Computed values

| Compound | Space group | Case | Functional | Remark | Result |
|---|---|---|---|---|---|
| MoTaC2 | P3, No. 143 | Nb_{Ta} (site 1 of 3), 1 out of 9 | WC | doubtful: it includes the strain energy of another functional's geometry | energy of substitution 0.18 eV |
| In6P4AsSb | P3m1, No. 156 | - | HSE06 hybrid DFT | - | calculated widest band gap in the vicinity of the Fermi level 0.232 eV; calculated HOMO-LUMO energy gap ΔE_HL 0.232 eV |
| Ga4Se3Te3 | Cm | - | r2SCAN+rVV10 | - | average electron effective mass 0.21 m₀ |
| Cr2Zr3N5(100) surface | C2/m, No. 12 | 4.4 Å thick film | r2SCAN meta-GGA | doubtful: the cell isn't fully relaxed | E_surf 2.10 J/m2 |
| InPd2Ce | P63/mmc, No. 194 | Ag_{In}, 1 out of 8 | r2SCAN meta-GGA | doubtful: it includes the strain energy of another functional's geometry | energy of substitution 0.30 eV |
| ordered WGe0.5Si1.5 | P21/m, No. 11 | As_{Ge}, 1 out of 4 | optB88-vdW | doubtful: it includes the strain energy of another functional's geometry | energy of substitution 0.59 eV |
| Mg2GeO4 (magnesium orthogermanate) | Pbam, No. 55 | (010) face, 4.5 Å thick film | HSE06 hybrid DFT | - | average nearest-neighbor distance ⟨d_NN⟩ 1.881 Å; z_max − z_min of the slab's atomic positions 3.173 Å; smallest interatomic separation 1.850 Å |
| Ca2MgO3 | P-3m1 | (11-20) surface, 6.5 Å film | sX-LDA | - | conduction band minimum below the vacuum level 1.58 eV |
| SnHgCs2Te4(100) surface | I-42m, No. 121 | 4.5 Å thick film | PET-OMat-S (machine-learned potential) | - | E_surf 0.13 J/m2 |
| Hf4Ta4GaSi3 | P2 | - | PET-OMat-S (machine-learned potential) | - | V/N 17.6 Å³/atom |
| TiZrSi2Se2 | P4mm, No. 99 | - | HSE06 hybrid DFT | - | calculated HOMO-LUMO energy gap ΔE_HL 0.000 eV |
| Zn7S6Te | R3m, No. 160 | neutral Te_{Zn} (site 7 of 7), 42-site supercell, all Δμ = 0 relative to the elemental phases | r2SCAN+D3(BJ) | - | defect formation enthalpy ΔH_f 3.26 eV |
| Y7ScSi8 | Pmm2 | middle pair | GAM | - | electronic DOS in a window of about ±0.4 eV centered on the Fermi energy 0.521 states/eV per atom |
| SnPtMg | P-62m, No. 189 | - | MS-PBEl | - | electronic DOS in a window of about ±0.2 eV centered on the Fermi energy 0.310 states/eV per atom |
| YCd7Se8 | P4/mmm | far pair | HSE06 hybrid DFT | - | electronic DOS in a window of about ±0.4 eV centered on the Fermi energy 0.120 states/eV per atom |
| IrZr3 | I-42m, No. 121 | - | r2SCAN meta-GGA | - | electronic DOS in a window of about ±0.4 eV centered on the Fermi energy 1.090 states/eV per atom |